We ran GGA-PBEsol on LiAg3Se2 (No. 12) and found that its mean Li–neighbor distance (18 nearest neighbors) is 3.553 Å.